amorphous In-Ga-Zn oxide (In:Ga:Zn = 1:1:2), Zn atom (neighbours O at 1.90, 1.96, 1.99 and 2.13 Å; nearest metal Ga at 2.72 Å; 2.5 Å from the defect) at interstitial H (charge +1; as a hydroxyl; nearest metals In at 2.5 Å, Zn at 2.5 Å, In at 2.7 Å, In at 2.7 Å and Zn at 2.7 Å) by r2SCAN meta-GGA (remark: not checked against measurements; a learned potential made the glass; without the cell's charged background, about 0.2 eV higher per unit of positive charge; with the core hole its sign may differ) → initial-state chemical shift of the Zn 1s binding energy from its mean in the defect-free film 0.39 eV, initial-state zinc 1s core-electron binding energy minus that of the same atom without the defect 0.43 eV
0.5 ML O(3-fold hollow)/Mo(110)-(2×1), Cl atom (bonded to Ta; Cl-Ta 2.30 Å) of intact adsorbed TaCl5, adsorbed at an areal density of 0.89/nm² by r2SCAN ΔSCF on r2SCAN+rVV10 geometries (remark: not checked against measurements; at best metastable, as a reacted form is lower) → initial-state part of the Cl 2p3/2 shift (relative to Cl bonded to Ta in gaseous TaCl5, 2.27 Å from its heavy neighbour, after adding the adsorbate-free surface's work function) -0.35 eV
amorphous In-Zn-O with In:Zn = 1:3, Zn atom (bonded to 4 O; to 5 O without the defect; 2.07 Å from the defect) at an O vacancy (charge 0; the missing O was bonded to 1 In and 3 Zn; nearest metals Zn at 1.7 Å, In at 1.9 Å, Zn at 2.1 Å, Zn at 2.4 Å and Zn at 3.2 Å) by r2SCAN meta-GGA (remark: such values missed their lab check; a learned potential made the glass; it may ionize in a larger cell; the sign means little, as η is near 1) → ⁶⁷Zn C_Q 25.0 MHz, EFG tensor asymmetry 0.90
TMSCl on clean TiN(100), 0.86 intact molecules per nm² by r2SCAN+rVV10 (remark: at best metastable, as a reacted form is lower in r2SCAN+rVV10) → adsorption-induced deformation energy of the surface 0.03 eV, ΔE<sub>def</sub> of the adsorbate 0.06 eV, adsorbate-surface interaction energy relative to the deformed fragments -0.79 eV, nonlocal dispersion contribution to the adsorption energy -0.43 eV
freestanding ZrO<sub>2</sub> membrane with (100) faces and 6 cation layers, derived from the polar oIII polymorph (Pca2_1), polar c axis, 1×2 surface cell (51 Å²), unpassivated, 2 Gd_Zr + 1 V_O per cell, Gd in the subsurface (second) cation layer by one-shot HSE06 on r2SCAN+rVV10 orbitals and geometries (remark: not checked against measurements; the doped film is only metastable) → E<sub>sol</sub> vs. Gd<sub>2</sub>O<sub>3</sub> (bixbyite, consumed) and ZrO<sub>2</sub> (monoclinic, released) 0.515 eV per Gd
diamond-cubic Ge [Fd-3m], vacancy of Ge next to interstitial F, net spin 1 μB at charge 0 and 2 μB at charge -1 by HSE06 hybrid DFT (remark: the spin is unsure; from an extrapolated curve; such barriers missed their lab check, and real ones can be far lower) → classical barrier to electron trapping by the defect in charge state 0, from configuration-coordinate curves 0.31 eV, classical hole capture barrier at charge -1 from the configuration coordinate diagram 0.19 eV
amorphous Al<sub>2</sub>O<sub>3</sub> surface with an OH density of 7.2 nm⁻², HfI4 adsorbed, simulation cell cross-section 1.11 nm² by transition-state theory on r2SCAN+rVV10 (remark: not checked against measurements; includes a surface proton's move; one patch of a glass that a learned potential made; the slab has a lower form) → k<sub>B</sub> T² d ln k<sub>des</sub>/dT for molecular desorption at 250 °C 2.27 eV, base-10 logarithm of the Arrhenius A factor for non-dissociative desorption in s⁻¹ at 250 °C 18.8, log10 of the rate constant for non-dissociative desorption in s⁻¹ at 150 °C -8.2, log10 of the rate constant for non-dissociative desorption in s⁻¹ at 250 °C -3.0, log10 of the rate constant for non-dissociative desorption in s⁻¹ at 350 °C 0.5, log10 of the rate constant for non-dissociative desorption in s⁻¹ at 450 °C 3.0
amorphous SiO<sub>2</sub> surface with an OH density of 4.1 nm⁻², Mo(C6H6)2 adsorbed on a full inhibitor layer of (dimethylamino)trimethylsilane (bound by SiMe3(NMe2) + H* → SiC3H9* + C2H7N; 2.8 per nm²), less one molecule per cell,, supercell area 1.45 nm², p<sub>gas</sub> = 10 Pa by transition-state theory on r2SCAN+rVV10 (remark: not checked against measurements; a structure isn't fully relaxed; one patch of a glass that a learned potential made; the slab has a lower form; with estimated vibrations) → log10 of the equilibrium fractional coverage by the intact molecule at 250 °C, ignoring reactions -6.5
orthorhombic Pca2₁ HfO<sub>2</sub> with Si on 12.5% of cation sites, the dopants ordered in consecutive neighbouring cation planes perpendicular to the polar phase's a axis, zero external stress, Hf<sub>28</sub>Si<sub>4</sub>O<sub>64</sub> periodic cell, one domain, index 1 for the long axis and 3 for the polar axis, pointing along P relative to fluorite by r2SCAN meta-GGA (remark: not checked against measurements) → 33 component of the piezoelectric stress tensor e -1.12 C/m2, 31 component of the piezoelectric stress tensor e -1.75 C/m2, 32 component of the piezoelectric stress tensor e -1.22 C/m2, 15 component of the piezoelectric stress tensor e -0.29 C/m2, 24 component of the piezoelectric stress tensor e 0.73 C/m2
isolated Mn⁰–Sn⁰ atom pair, pair energy minus the sum of the isolated-atom energies, lowest state found by scalar-relativistic ωB97M-V (remark: not checked against measurements) → interaction energy at a separation of 1.3 Å 46.32 eV, interaction energy at a separation of 1.4 Å 30.72 eV, interaction energy at a separation of 1.5 Å 20.18 eV, interaction energy at a separation of 1.6 Å 13.16 eV, interaction energy at a separation of 1.8 Å 5.224 eV, interaction energy at a separation of 2 Å 1.531 eV
gaseous GeH2FCl, name: chlorofluorogermane by ωB97X-D3(BJ) → ∠H–Ge–H 117 °
Se_W point defect in 1L Janus WSSe (2H), free-standing by r2SCAN+rVV10 (remark: an unsure charge correction; such values missed their lab check) → double acceptor level (1-/2-) above E<sub>v</sub> 2.38 eV, double acceptor level (1-/2-) below E<sub>c</sub> -0.53 eV, charge-state transition energy E(-1/-2) on the absolute vacuum scale -3.28 eV